DFT (r2SCAN) run on non-crystalline In-Zn oxide of metal composition In:Zn = 1:2, O atom (bonded to 2 In and 2 Zn; 3.76 Å from the defect) at an O vacancy (charge 0; the missing O was bonded to 5 Zn; nearest metals Zn at 1.7 Å, Zn at 1.8 Å, Zn at 2.0 Å, Zn at 2.1 Å and Zn at 2.5 Å) (remark: not checked against measurements; a learned potential made the glass; it may ionize in a larger cell; with the core hole its sign may differ) finished: initial-state O 1s binding-energy shift (relative to its element's mean in the defect-free film) = -0.34 eV, initial-state O 1s binding-energy shift (relative to the same atom without the defect) = 0.00 eV
r²SCAN ΔSCF on HSE06 geometries run on Si₃N₄/GaN structure with polar interfaces, N atom (bonded to 2 Si at 1.63 to 1.65 Å with an angle of 117°; 2.7 Å from the defect's centre; 3.5 Å into the amorphous Si3N4 from the interface at the Ga face (0001) of GaN) at an N vacancy (charge -1; 5.1 Å into the amorphous Si3N4 from the interface at the Ga face (0001) of GaN) in a stack (remark: atoms' shifts narrowly missed their lab check; one small model of the interface; includes a wider rearrangement of the stack; atoms move off their sites; a lower structure may be missing) finished: core-level N 1s binding-energy shift (relative to the same atom without the defect) = -2.18 eV
r²SCAN+rVV10 run on polar orthorhombic (Pca21) HfO2 with Sc on 12.5% of the cation sites and compensating vacancies on 3.12% of the O sites, clamped to the polar phase's (001) plane at -2% biaxial strain, in its own lowest orientation, one quasi-random Hf28Sc4O62 cell finished: volume per cation site = 32.89 Å³, mean in-plane stress (positive if tensile) = -2.1 GPa
LC-ωPBE-D3(BJ)/SMD//B3LYP-D4 run on Si–N bond cleavage by HF₂⁻ at SiF₂-NH in the SiF₂NH(SiH₂NH) ring (silicon nitride cluster model) in aqueous solution, 3 additional explicit water molecules, 1 M etchant, associative mechanism (remark: this method missed its lab check; rough, as its top isn't a saddle; ωB97M-V's Si-N barriers are far below those from measured etch rates) finished: Gibbs energy barrier at 25 °C (largest rise from the reactants or any minimum reached first) = 32.5 kJ/mol, log10 of the Eyring rate per bond in s⁻¹ (25 °C, 1 mol/L of etchant) = 7.1
DFT (PBEsol) run on bcc Mo Σ9 (221)[11̄0] symmetric tilt grain boundary, N diffusion (remark: the same calculation in r2SCAN missed its lab check) finished: activation energy including any defect formation (along [1-10]) = 1.41 eV, activation energy including any defect formation (along [11-4]) = 2.22 eV, activation energy in the easiest direction minus the bulk's = 0.62 eV, activation energy in the easiest direction minus the bulk's, plus the segregation energy = -1.73 eV
PBEsol ΔSCF on HSE06+D3(BJ) geometries run on a-SiO₂ on monolayer MoS₂, S atom (bonded to 3 Mo at 2.36 to 2.37 Å; 0.7 Å from the defect's centre; 1.7 Å into the monolayer MoS2 from the interface) at an S vacancy (charge -1; spin moment 1 μB; 1.5 Å into the monolayer MoS2 from the interface) in a stack (remark: atoms' shifts narrowly missed their lab check; one small model of the interface; the mean of any spin-split line; includes a wider rearrangement of the stack; atoms move off their sites) finished: core-level S 2p binding-energy shift (relative to the mean line inside the monolayer MoS2 without the defect) = -0.39 eV
DD-r²SCAN + one-dimensional multiphonon theory with HSE06 coupling run on rutile SnO2 in P42/mnm, Hg on Sn's site, net spin 1 μB at charge +1 and 2 μB at charge 0 (remark: from an extrapolated curve; other routes probably dominate; such values missed their lab check badly, and real capture can be far faster) finished: direct multiphonon capture cross-section at 300 K (hole capture at charge 0) = 3.5e-18 cm²
RPBE on r²SCAN geometries run on HF/Si(100) at a coverage of 6.8 HF per nm² (starting from the clean p(2×2) buckled-dimer surface), recoil ejection of H from the surface, H knocked outward at 0° to the surface normal, starting 1.88 Å below the highest atom, 1 H-Si bond to the substrate, 1.18 nm² supercell at 0 K (remark: the same calculation in r2SCAN missed its lab check on differences between elements' cohesive energies) finished: frozen-atom removal energy (to take neutral H far away with every atom frozen) = 3.34 eV
harmonic transition-state theory on optB88-vdW//rev-vdW-DF2 run on reaction SiCl* + H* → HCl* + Si* on Si-terminated tetragonal WSi2(112) precovered with 14.5 O per nm², in-plane cell area 1.24 nm² (remark: the same calculation in rev-vdW-DF2 missed its lab check on clean surfaces' barriers; the surface itself rearranges; the layer rearranges into a higher form than its reference, and a lower one may exist; the layer rearranges into a lower form than its reference; the layer has a lower arrangement that the search missed; the barrier may be too high, as the path starts above the reactants' lowest state; may include a further rebuilding of the surface; may be too fast, as any rise to the separated fragments isn't counted) finished: log10 of the forward rate constant in s⁻¹ (200 °C, per site at unit coverages) = -9.9, log10 of the forward rate constant in s⁻¹ (300 °C, per site at unit coverages) = -5.9, log10 of the forward rate constant in s⁻¹ (400 °C, per site at unit coverages) = -3.0
r²SCAN ΔSCF on HSE06 geometries run on Al₂O₃ on (110) In₀.₅Ga₀.₅As, As atom (bonded to 1 Si at 2.42 Å, 1 Ga at 2.49 Å and 1 In at 2.67 Å; bonded to the added Si; 0.6 Å into the In0.5Ga0.5As from the interface) at a Ga dangling bond (backed by three As) with Si in place of the Ga (charge +1; spin moment 1 μB; 1.0 Å into the In0.5Ga0.5As from the interface) in a stack (remark: atoms' shifts narrowly missed their lab check; one small model of the interface; the alloy is an ordered stand-in; the mean of any spin-split line) finished: core-level As 3d binding-energy shift (relative to the mean line inside the In0.5Ga0.5As without the defect) = 0.35 eV
TASK on r²SCAN geometries run on InSb (space group F-43m) doped with 4.5×10²⁰ cm⁻³ Sn occupying 3.12% of the In sublattice, ordered doping with neutral centers, lattice parameters constrained to undoped r2SCAN+rVV10 values, excluding spin-orbit coupling (remark: not checked against measurements) finished: Fermi level above the conduction band edge (undoped host with as many electrons in rigid bands) = 0.994 eV, density of states at the Fermi level (undoped host with as many electrons in rigid bands) = 2.8e+21 per eV per cm³
optB86b-vdW run on antiparallel CdI₂-type CaCl₂ bilayer along the AbC AcB → AbC BaC sliding path, stacking sequence read from the bottom up, capital letters denote anions (remark: not checked against measurements; this method probably binds layers somewhat too strongly) finished: interlayer binding energy = 13.46 meV/Å², sliding barrier = 16.90 meV per unit cell, sliding barrier per area = 1.180 meV/Å²
PBE0-D3(BJ)/SMD//B3LYP-D4 run on the aqueous cleavage of the Y-O bond of YF2(H2O)-OY(OH)2(H2O) (a cluster model of Y2O3) by HF, 3 further explicit waters, etchant at 1 mol/L, a path on which the metal first binds the new group (remark: this method missed its lab check; the metal has fewer neighbors than in many solids, so may react far more easily than its film; the metal may hold too few waters; ωB97M-V's barriers on metals are below measured ones; forms with a further bridge, which can be much lower, were left out) finished: Gibbs energy barrier at 25 °C (largest rise from the reactants or any minimum reached first) = 24.5 kJ/mol, log10 of the Eyring rate per bond in s⁻¹ (25 °C, 1 mol/L of etchant) = 8.5
r²SCAN+rVV10//rev-vdW-DF2 run on reaction SiHCl3* → SiHCl2* + Cl* on Si-terminated PtSi(011) (axes b < a < c) precovered with 3.8 CH3 per nm², in-plane cell area 1.58 nm² (remark: the same calculation in rev-vdW-DF2 missed its lab check on clean surfaces' barriers; the saddle is mainly another motion than the bond's breaking) finished: activation barrier from the adsorbed reactant = 0.50 eV, reverse activation barrier from the separately adsorbed products = 2.14 eV, energy of the transition state relative to the gas-phase reactant = -0.01 eV
HSE06 on r²SCAN geometries run on non-crystalline In-Zn oxide of metal composition In:Zn = 2:1, O atom (bonded to 4 In; 3.55 Å from the defect) at two interstitial H from a split H2 (charge 0; as one H on metal and a hydroxyl; the metals nearest to either H are Zn at 1.6 Å, Zn at 2.4 Å, In at 2.5 Å, Zn at 2.6 Å and In at 2.7 Å) (remark: such values missed their lab check; a learned potential made the glass) finished: quadrupole coupling C_Q of ¹⁷O = 3.52 MHz
r²SCAN + T-matrix and Boltzmann transport run on cubic diamond (C), substitutional Gd dopant (Gd_C), neutral charge state, 1 unpaired electron, defect concentration 1 × 10²⁰ cm⁻³ (remark: this method missed its lab check; leaves out scattering by the defect's spin or reorientation; the force constants are rough; its structure depends on the supercell's size) finished: reduction of the lattice thermal conductivity at 300 K = 88 %, added thermal resistivity at 300 K = 3.0 m K/kW
PBE0-D3(BJ)//ωB97X-D3(BJ) run on reactant complex of the gas-phase ligand exchange SiH2(CH3)(N(CH3)2) + Al(CH3)3 → SiH(CH3)2(N(CH3)2) + AlH(CH3)2, multiplicity: singlet (remark: not checked against measurements) finished: enthalpy at 298 K relative to the separated reactants = -96.0 kJ/mol
DFT (r2SCAN) run on non-crystalline Ga-Zn oxide of metal composition Ga:Zn = 5:1, Ga atom (neighbours O at 1.83, 1.83 and 1.88 Å; H at 1.62 and 2.17 Å; nearest metal Ga at 3.05 Å; 1.62 Å from the defect) at an O vacancy holding two H (charge 0; as two H on metals; the missing O was bonded to 3 Ga; nearest metals Ga at 1.7 Å, Ga at 1.9 Å, Ga at 2.3 Å, Ga at 3.3 Å and Ga at 3.4 Å) (remark: not checked against measurements; a learned potential made the glass; with the core hole its sign may differ) finished: initial-state Ga 1s binding-energy shift (relative to its element's mean in the defect-free film) = 0.43 eV, initial-state Ga 1s binding-energy shift (relative to the same atom without the defect) = 0.30 eV
r²SCAN molecular dynamics run on surface obtained by adding 7.1 F atoms per nm² to bare W(110), recoil ejection of W from the surface, kick along the outward normal to the W atom, which has 10 W-W and 2 W-F bonds to the surface and lies 1.55 Å below the highest atom, 0.85 nm² cell at 0 K, one trajectory after a recoil of 11.98 eV, the departing fragment being the kicked atoms with any ligands that hung on them, less any that have broken away finished: rise of the departing fragment (at 169.57 fs) = 3.51 Å, rise of the departing fragment (at 231.68 fs) = 4.01 Å, rise of the departing fragment (at 316.67 fs) = 4.50 Å
LAK on r²SCAN geometries run on amorphous In-Ga-Zn oxide (In:Ga:Zn = 1:4:1), O atom (bonded to 2 In and 1 Ga; 3.74 Å from the defect) at interstitial H (charge -1; as a hydroxyl; nearest metals Ga at 2.5 Å, Ga at 2.5 Å, Ga at 2.7 Å, Ga at 2.9 Å and Zn at 2.9 Å) (remark: such values missed their lab check; a learned potential made the glass; metals trap two of the electrons, and in HSE06 such forms are almost never as stable as charge +1; includes a lasting rearrangement of the glass) finished: quadrupole coupling C_Q of ¹⁷O = 5.74 MHz
HSE06 (relaxed in HSE06) run on O interstitial in 1:2:1 (In:Ga:Zn) amorphous In-Ga-Zn oxide, at a site where it rests at charge 0 as a peroxide ion, with O bonded to Ga at 1.91 Å, Zn at 1.94 Å, and O bonded to Ga at 1.87 Å (remark: a learned potential made the glass; not checked against measurements, and a related check on crystals missed; one site in one model; includes a lasting rearrangement of the glass) finished: effective correlation energy U = -0.44 eV
r²SCAN + one-dimensional multiphonon theory with HSE06 coupling run on alpha-Al₂O₃ in R3̄c, No. 167, As on the O site (As_O), spin state with total moment 0 μB for defect charge +3 and 1 μB for defect charge +2, metastable form of the defect at charge +3 (remark: it has rearranged away from the named sites; one charge is never the lowest (negative U); the repulsion is overstated; such values missed their lab check badly, and real capture can be far faster) finished: direct multiphonon capture cross-section at 300 K (hole capture at charge +2) = 6.6e-21 cm²
PBEsol on HSE06 geometries run on tetragonal SrTiO3 in I4/mcm, Na on Sr's site next to Sc on Ti's site, charge -1, spin 1/2, about C1 symmetry, nucleus: Sc with 6 O at 2.03 to 2.09 Å, part of the defect, 4.32 Å from the atom with the most spin (remark: this charge is never the stable one; some of the distortion may be the host's own) finished: net spin on the atom (in its Voronoi cell) = -0.001 electrons
HSE06 ΔSCF run on Si2N2O on Si(001), N atom (bonded to 3 Si at 1.69 to 1.83 Å; 3.5 Å from the defect's centre; 0.3 Å into the Si from the interface) at an N vacancy (charge +1; 3.2 Å into the amorphous Si2N2O from the interface) in a stack (remark: atoms' shifts narrowly missed their lab check; one small model of the interface) finished: core-level N 1s binding-energy shift (relative to the same atom without the defect) = 0.70 eV